Computed values

When a Mg_Zn-V_Zn pair in InGaZnO4 in P2/m, monoclinic (no cation disorder, net spin moment per supercell 1 μB in charge state -1 and 0 μB in charge state -2) is calculated with HSE06 + one-dimensional multiphonon theory (remark: one charge is never the lowest (negative U); the carrier changes its orbital on the way; such values missed their lab check badly, and real capture can be far faster), the σ_n (direct multiphonon, 300 K, q = -1) is 7.5e-19 cm², the σ_n (direct multiphonon, 150 K, q = -1) is 1.5e-19 cm², the σ_n (direct multiphonon, 450 K, q = -1) is 1.5e-18 cm², the C_n (300 K, direct multiphonon capture, defect charge q = -1 before capture) is 1.7e-11 cm³/s and the activation energy of the electron capture cross-section near 300 K, charge state -1 is 0.05 eV.

We ran HISS + one-dimensional multiphonon theory with HSE06 coupling on a Ga_Ge-Ga_Ge pair in Ge (total spin moment of 1 μB in the -1 charge state and 0 μB in the -2 charge state) (remark: the pair isn't bound at some charges; from an extrapolated curve; other routes probably dominate; such values missed their lab check badly, and real capture can be far faster) and found that its σ_n (direct multiphonon, 300 K, q = -1) is 4.1e-20 cm².

When the N_O defect in A-type La2O3 (spin state with total moment 1 μB for defect charge +4 and 2 μB for defect charge +3, metastable form of the defect at charge +4) is calculated with DD-r2SCAN + one-dimensional multiphonon theory with HSE06 coupling (remark: may be a broken-symmetry spin state; one charge is never the lowest (negative U); the host also self-traps holes; other routes probably dominate; the repulsion is overstated; such values missed their lab check badly, and real capture can be far faster), the hole capture cross section by direct multiphonon emission at 300 K for the defect in charge state +3 is 1.8e-21 cm².

When a Mg_Hf-H_i pair in monoclinic HfO2 (spin state with total moment 1 μB for defect charge -2 and 0 μB for defect charge -3, metastable form of the defect at charge -2) is calculated with DD-r2SCAN + one-dimensional multiphonon theory with HSE06 coupling (remark: one charge is never the lowest (negative U); the pair isn't bound at some charges; one vibration describes it poorly; the carrier changes its orbital on the way; from an extrapolated curve; such values missed their lab check badly, and real capture can be far faster), the σ_n (direct multiphonon, 300 K, q = -2) is 4.1e-19 cm².

When the Tc_In defect in InP (total spin moment of 1 μB in the +1 charge state and 0 μB in the 0 charge state) is calculated with r2SCAN + one-dimensional multiphonon theory with HSE06 coupling (remark: other routes probably dominate; depends on where the coupling is taken; such values missed their lab check badly, and real capture can be far faster), the hole capture cross section by direct multiphonon emission at 300 K for the defect in charge state 0 is 4.2e-19 cm².

When a Mg_Ga-Zn_Ga pair in GaN (total spin moment of 1 μB in the -1 charge state and 0 μB in the -2 charge state) is calculated with HISS + one-dimensional multiphonon theory with HSE06 coupling (remark: the pair isn't bound at some charges; from an extrapolated curve; other routes probably dominate; such values missed their lab check badly, and real capture can be far faster), the hole capture cross section by direct multiphonon emission at 300 K for the defect in charge state -2 is 6.2e-15 cm².

When the O_i defect in AlN (total spin moment of 0 μB in the 0 charge state and 1 μB in the -1 charge state) is calculated with HSE06 + one-dimensional multiphonon theory (remark: one charge is never the lowest (negative U); the carrier changes its orbital on the way; one vibration describes it poorly; from an extrapolated curve; such values missed their lab check badly, and real capture can be far faster), the σ_n (direct multiphonon, 300 K, q = 0) is 2.5e-24 cm², the σ_n (direct multiphonon, 450 K, q = 0) is 3.4e-22 cm² and the C_n (300 K, direct multiphonon capture, defect charge q = 0 before capture) is 5.3e-17 cm³/s.

We ran DD-r2SCAN + one-dimensional multiphonon theory with HSE06 coupling on the Zr_Mg defect in MgO (total spin moment of 0 μB in the +2 charge state and 1 μB in the +1 charge state) (remark: the carrier changes its orbital on the way; from an extrapolated curve; other routes probably dominate; such values missed their lab check badly, and real capture can be far faster) and found that its σ_n (direct multiphonon, 300 K, q = +2) is 9.2e-20 cm².

When a C_Si-Na_i pair in Si (total spin moment of 1 μB in the 0 charge state and 0 μB in the -1 charge state) is calculated with DD-r2SCAN + one-dimensional multiphonon theory with HSE06 coupling (remark: one charge is never the lowest (negative U); the pair isn't bound at some charges; such values missed their lab check badly, and real capture can be far faster), the σ_n (direct multiphonon, 300 K, q = 0) is 2.3e-15 cm².

We ran r2SCAN + one-dimensional multiphonon theory with HSE06 coupling on a Be_Si-Mg_Si pair in 4H-SiC (Si_k–Si_k site pair, M(q = -2) = 0 μ_B, M(q = -3) = 1 μ_B, with the q = -3 state metastable) (remark: the spin is unsure; the pair isn't bound at some charges; such values missed their lab check badly, and real capture can be far faster) and found that its σ_n (direct multiphonon, 300 K, q = -2) is 2.6e-24 cm².

When the V_O defect in α-SnO in P4/nmm, tetragonal (total spin moment of 1 μB in the +1 charge state and 0 μB in the 0 charge state) is calculated with r2SCAN + one-dimensional multiphonon theory with HSE06 coupling (remark: one charge is never the lowest (negative U); the carrier changes its orbital on the way; from an extrapolated curve; such values missed their lab check badly, and real capture can be far faster), the hole capture cross section by direct multiphonon emission at 300 K for the defect in charge state 0 is 5.8e-18 cm².

We ran HISS + one-dimensional multiphonon theory with HSE06 coupling on a Mn atom occupying an Y lattice site in cubic Y2O3 (Y site surrounded by 6 O atoms averaging 2.28 Å away, m_tot(q = +1) = 3 μB, m_tot(q = 0) = 4 μB) (remark: the host also self-traps holes; such values missed their lab check badly, and real capture can be far faster) and found that its hole capture cross section by direct multiphonon emission at 300 K for the defect in charge state 0 is 8e-17 cm².